PBEsol at r2SCAN's lattice predicts that a defect pair of a substitutional C impurity at the N site and a N-site vacancy (C_N–V_N) in c-boron nitride (charge state +1, Cs symmetry) has a d_min(C–B) at the defect of 1.495 Å.